compound  system  method  remark  result
Mo((CH3)3CN)2 adsorbed on Mo(321)  -  rev-vdW-DF2  this method missed its lab check  E$_{f}$ (vs. Mo(s), CH$_{4}$(g), NH$_{3}$(g), H$_{2}$(g)) 2.09 eV
an interstitial O2 molecule in amorphous InGaZnO4 of low density (5.24 g/cm³)  at a site beside a void where it rests at charge 0 as a triplet O2 molecule, with O bonded to no metal, and O bonded to no metal, Fermi level at the conduction band minimum, against O2 gas  HSE  a learned potential made the glass; not checked against measurements, and a related check on crystals missed; without dispersion; one site in one model  defect formation energy E^f[X^q] for q = 0 0.31 eV; defect formation energy E^f[X^q] for q = -1 0.30 eV; defect formation energy E^f[X^q] for q = -2 0.11 eV
Ru(0001) with adsorbed CH$_{3}$C(C)CHC  -  rev-vdW-DF2  this method missed its lab check  formation energy referenced to gas-phase CH$_{4}$ and H$_{2}$ 3.77 eV
atomic H adsorbed on Ir(111) precovered with 5.8 O per nm²  1.03 nm² cell  RPBE//rev-vdW-DF2  the same calculation in rev-vdW-DF2 missed its lab check on clean surfaces  formation energy E$_{f}$ with respect to gaseous H$_{2}$ -0.35 eV; change in adsorbate binding energy from the clean surface (positive = weakened, negative = strengthened) 0.03 eV
Rh(111) with adsorbed CCHCHCHCC  -  optB88-vdW//rev-vdW-DF2  the same calculation in rev-vdW-DF2 missed its lab check  formation energy referenced to gas-phase CH$_{4}$ and H$_{2}$ 6.39 eV
SiClCH3 adsorbed on the Cu(111) surface  -  RPBE//rev-vdW-DF2  the same calculation in rev-vdW-DF2 missed its lab check  ΔE$_{f}$ [CH$_{4}$(g)/SiH$_{4}$(g)/HCl(g)/H$_{2}$(g) reference] -0.18 eV
Co(0001) with adsorbed CH$_{3}$N(CH$_{3}$)CH$_{2}$CN(CH$_{3}$)CH$_{3}$  -  rev-vdW-DF2  this method missed its lab check  formation energy referenced to gas-phase CH$_{4}$, NH$_{3}$ and H$_{2}$ 4.96 eV